First-principles data

GGA-PBEsol gives BCCr4 (#127) an average DOS within approximately ±0.4 eV of the Fermi level of 0.839 states/eV per atom, a shear modulus (VRH average) of 176.3 GPa, a Young's modulus E in the Hill approximation of 449.4 GPa, a C11 of 565.6 GPa, a C12 of 213.6 GPa and a C13 of 229.4 GPa.

DFT-LDA gives CdGeMg3O6 (#160) an average DOS within approximately ±0.4 eV of the Fermi level of 0.276 states/eV per atom.

HSE03+SOC gives AlGaOSc6 (#129) an average DOS within approximately ±0.4 eV of the Fermi level of 0.868 states/eV per atom.

r²SCAN gives orthorhombic CaO3V (#62) (under 8 GPa) an average DOS within approximately ±0.4 eV of the Fermi level of 0.357 states/eV per atom, a spin polarisation of the electronic states near the Fermi level of 88.12 % and a maximum spin magnetic moment on a single atom of 1.009 μ_B.

AM05 gives Ta3Al2S6 (R32) an average DOS within approximately ±0.4 eV of the Fermi level of 0.253 states/eV per atom.

WC predicts that Nb3Ni4Ru5 (#47) ((100) biaxial strain, ε∥ = -3%, ε⊥ = 0) has an average DOS within approximately ±0.4 eV of the Fermi level of 0.789 states/eV per atom.

LAK predicts that Re3S6Se4W2 (#8) (under 8 GPa) has an average DOS within approximately ±0.4 eV of the Fermi level of 0.260 states/eV per atom.

r²SCAN gives MoNiTa6W4 (#44) an average DOS within approximately ±0.4 eV of the Fermi level of 0.692 states/eV per atom.

v2-sregTM predicts that SrCu2O3 (Pmmn) (-0.8% biaxial strain in the (010) plane) has an average DOS within approximately ±0.4 eV of the Fermi level of 0.302 states/eV per atom.

r²SCAN+SOC gives L12 Al3Pu (+1.5% (001) biaxial strain) an average DOS within approximately ±0.4 eV of the Fermi level of 0.947 states/eV per atom, a maximum spin magnetic moment on a single atom of 4.971 μ_B and a max. abs. orbital moment on a single atom of 1.556 μ_B.

HSE gives AlAs2In5N4 (#156) (constrained to the In5AlN4P2 lattice) an average DOS within approximately ±0.4 eV of the Fermi level of 0.081 states/eV per atom.

GAM gives CuFe2ScZr2 (#107) (+2.4% (110) biaxial strain) an average DOS within approximately ±0.4 eV of the Fermi level of 0.840 states/eV per atom.

optB88-vdW predicts that CN2Nb2W2 (#5) (Imm2 ordering) has an average DOS within approximately ±0.4 eV of the Fermi level of 0.391 states/eV per atom.

GGA-PBEsol gives B3Fe4 (#15) (sheared by +4.5% between the [001] and [010] axes) an average DOS within approximately ±0.4 eV of the Fermi level of 0.691 states/eV per atom, a spin polarisation of the electronic states near the Fermi level of -30.97 %, a maximum spin magnetic moment on a single atom of 1.715 μ_B, a strain energy of 6.670 meV atom⁻¹ and a shear stress σs of 5.693 GPa.

r²SCAN predicts that As4GeHg2Si (#1) has an average DOS within approximately ±0.4 eV of the Fermi level of 0.201 states/eV per atom.

r²SCAN predicts that LaMn2NSi2 (#65) (uniaxially strained by +0.5% along [100]) has an average DOS within approximately ±0.4 eV of the Fermi level of 0.449 states/eV per atom and a maximum spin magnetic moment on a single atom of 2.677 μ_B.

SOGGA11 gives C28H15N5 (#2) (under 1.5 GPa) an average DOS within approximately ±0.4 eV of the Fermi level of 0.104 states/eV per atom.

BEEF-vdW predicts that Al16CuRhRu6 (#12) (+1% (001) biaxial strain) has an average DOS within approximately ±0.4 eV of the Fermi level of 0.264 states/eV per atom.

HSE06+D3(BJ) gives V2Pt2Se7Te (P3m1) (spins ferromagnetic) (remark: doubtful: the run may have ended in a false, metastable or unconverged electronic or spin state) an average DOS within approximately ±0.4 eV of the Fermi level of 0.229 states/eV per atom, a spin polarisation of the electronic states near the Fermi level of 50.72 % and a maximum spin magnetic moment on a single atom of 1.807 μ_B.

GGA-PBEsol gives Au2PbSn3Sr3 (#1) (Cm-ordered, unlike-pair fraction 67%) an average DOS within approximately ±0.4 eV of the Fermi level of 0.396 states/eV per atom and a relative energy vs. the Cm ordering with 33% heteroatomic pairs of -8.778 meV atom⁻¹.

v2-sregTM gives La3Mg4Sr (#141) an average DOS within approximately ±0.4 eV of the Fermi level of 1.071 states/eV per atom.

GGA-PBEsol gives O7Si2Ti2 (#12) (+2.25% [010] uniaxial strain, lateral dimensions fixed) an average DOS within approximately ±0.4 eV of the Fermi level of 0.478 states/eV per atom, a spin polarisation of the electronic states near the Fermi level of 79.26 %, a maximum spin magnetic moment on a single atom of 0.690 μ_B, a strain energy of 3.502 meV atom⁻¹ and a longitudinal stress in uniaxial tension (+) or compression (−) of 4.192 GPa.

HSE gives C4Ge2Hf3Sn3 (#156) (under 1 GPa) an average DOS within approximately ±0.4 eV of the Fermi level of 0.272 states/eV per atom.

r²SCAN predicts that HT-GePtTi (#62) (sheared by +3% between the [001] and [100] axes) (remark: doubtful: the average over energy may be far from the value at the Fermi level itself, and can even change the other way) has an average DOS within approximately ±0.4 eV of the Fermi level of 0.404 states/eV per atom.